Simulation summary

r²SCAN predicts that orthorhombic Hf2O8SnTi (space group Cmm2) has a m_e* of 1.20 m_e.
OFR2 predicts that orthorhombic CuIrZr (space group Cmcm) has a density of electronic states g(E) within roughly 0.2 eV on either side of the Fermi level of 0.569 states/eV per atom.
r²SCAN+D3(BJ) gives HfPt3S8 (space group P-3m1) (+1.5% biaxial strain in the (0001) plane) an out-of-plane strain ε_⊥ for the (0001) orientation of -2.121 %.
GGA-PBEsol predicts that MoNiSi2 (space group Cm) has a density of electronic states g(E) within roughly 0.2 eV on either side of the Fermi level of 0.527 states/eV per atom, an average electron speed at the Fermi level of 2.751 10⁵ m/s, a VRH shear modulus G of 73.20 GPa, a polycrystalline Young's modulus (Hill) of 196.3 GPa, an intraband plasma frequency ω_p (isotropic average) of 3.062 eV and a ⟨ρλ⟩ (orientational average) of 17.73 10⁻¹⁶ Ω m².
GGA-PBEsol gives CoRh2In (space group Fm-3m) an atomic volume of 14.4 Å³ per atom.
SevenNet-0 (machine-learned potential) predicts that tetragonal Ag2PbSe4Zn (space group I-4) has an atomic volume of 28.1 Å³ per atom.
GGA-PBEsol predicts that tetragonal ordered Ba0.5Ca0.5Sr2InO (space group I4/mmm) (+2.25% shear strain between [001] and [100]) has a lowest optical-branch frequency at the BZ center (negative for an imaginary mode) of 13.01 cm-1.
CHGNet 0.3.0+D3(BJ) (machine-learned potential) predicts that orthorhombic perovskite GaLaO3 (-1.5% biaxial strain in the (001) plane) has a strain energy per atom of 3.728 meV per atom and an average in-plane stress (σ_xx + σ_yy)/2 (tensile > 0) of -3.267 GPa.